Simulation summary

r2SCAN+rVV10 run on h-BN [P6₃/mmc], ε = +3.6% along [1-100], all other strain components zero finished: strain energy per atom = 30.81 meV atom⁻¹, uniaxial stress (+ tensile, − compressive) = 30.78 GPa
HSE06 hybrid DFT run on Zr₂PdAl₃ [R-3m] finished: softest optical mode frequency at q = 0 (negative if unstable) = 118.4 1/cm